First-principles data

## trigonal BiGaTeO₆ [#149]
r2SCAN results
ΔE_f: -1.5 eV atom⁻¹

## Mg3LuSc2N3O3 [C2/m]
r2SCAN results
ΔE_f: -2.5 eV atom⁻¹

## trigonal ordered Sr₀.₅Ca₀.₅AuPb [#164]
PBEsol results
ΔE_f: -0.6 eV atom⁻¹

## trigonal ordered Mg₀.₂₅Cd₀.₇₅S₀.₇₅Te₀.₂₅ [#156]
r2SCAN results
ΔE_f: -0.9 eV atom⁻¹

## orthorhombic Li₂FeAlO₄ [#31]
rSCAN results
ΔE_f: -2.5 eV atom⁻¹

## monoclinic AgCuAl₄ [#12]
PET-OMat-S (machine-learned potential) results
ΔE_f: 0.0 eV atom⁻¹

## rocksalt hafnium nitride
PBEsol results
ΔE_f: -2.0 eV atom⁻¹
experimental value: formation enthalpy -88.2 kcal/mol (B1, 298 K)

## Mg2Sc2O5 [P63/mmc]
vdW-DF2 results
remark: doubtful: it includes the strain energy of another functional's geometry
ΔE_f: -3.6 eV atom⁻¹

## cubic MgIrRhAl [#216]
PET-OMat-S (machine-learned potential) results
ΔE_f: -0.8 eV atom⁻¹

## Nb6MnAl [Pm-3]
HSE06 results
ΔE_f: 0.1 eV atom⁻¹

## tetragonal Au₃Hg₄ [#139]
PET-OMat-S (machine-learned potential) results
ΔE_f: 0.1 eV atom⁻¹

## orthorhombic MgGa₂SnN₄ [#25]
HSE06 results
remark: doubtful: two programs disagree under PBEsol
ΔE_f: -0.2 eV atom⁻¹

## rhombohedral BaSn [#166]
PET-OMat-S (machine-learned potential) results
ΔE_f: -0.3 eV atom⁻¹

## monoclinic Zn₂WO₄ [#15]
PBEsol results
ΔE_f: -1.6 eV atom⁻¹

## triclinic C₁₂H₈Br₂AuN₄ [#2]
r2SCAN results
remark: doubtful: it includes the strain energy of another functional's geometry
ΔE_f: 0.0 eV atom⁻¹

## rhombohedral Sc₅Ga₂C₃ [#166]
MACE-MPA-0 (machine-learned potential) results
ΔE_f: -0.5 eV atom⁻¹

## rhombohedral Mo₃Ru₂ [#166]
RPA@r2SCAN results
ΔE_f: 0.2 eV atom⁻¹

## orthorhombic cadmium orthosilicate [#55]
optPBE-vdW results
ΔE_f: -1.8 eV atom⁻¹

## monoclinic AlTaSe₄ [#10]
RPA@r2SCAN results
remark: doubtful: it includes the strain energy of another functional's geometry
ΔE_f: -0.8 eV atom⁻¹

## orthorhombic Ba₂PtPdGe₄ [#38]
MS-B86bl results
remark: doubtful: it includes the strain energy of another functional's geometry
ΔE_f: -0.7 eV atom⁻¹

## Ag3CuSe2 [R32]
TPSS results
remark: doubtful: it includes the strain energy of another functional's geometry
ΔE_f: 0.0 eV atom⁻¹

## trigonal HfZrPtS₆ [#156]
LDA results
ΔE_f: -1.4 eV atom⁻¹

## tetragonal Sn₃CoNi₁₂ [#123]
optPBE-vdW results
remark: doubtful: it includes the strain energy of another functional's geometry
ΔE_f: -0.1 eV atom⁻¹

## monoclinic Cs₂Li₄Ac₂BiSb₃ [#8]
PET-MAD-S 1.6 (machine-learned potential) results
ΔE_f: -0.9 eV atom⁻¹

## tetragonal VNb₅Sn₂ [#115]
TM results
remark: doubtful: it includes the strain energy of another functional's geometry
ΔE_f: -0.3 eV atom⁻¹

## monoclinic LiTlBr₂Cl₂ [#8]
r2SCAN results
remark: doubtful: it includes the strain energy of another functional's geometry
ΔE_f: -1.2 eV atom⁻¹

## orthorhombic TiIrCoCu [#47]
MACE-MPA-0 (machine-learned potential) results
ΔE_f: -0.4 eV atom⁻¹

## Zn4SiGe3As8 [C2]
PBEsol results
ΔE_f: -0.1 eV atom⁻¹

## orthorhombic LaPt₄In [#65]
PBEsol results
ΔE_f: -0.8 eV atom⁻¹

## monoclinic ordered Ag₂HgSi₀.₅Ge₀.₅Se₂Te₂ [#5]
r2SCAN results
ΔE_f: -0.2 eV atom⁻¹

## cubic TaAl [#221]
MS2 results
ΔE_f: 0.1 eV atom⁻¹
experimental value: TaAl (phase not stated): formation enthalpy -19.2 kcal/mol (298 K)

## trigonal ordered LiTaSe₁.₅S₀.₅ [#156]
LDA results
ΔE_f: -1.2 eV atom⁻¹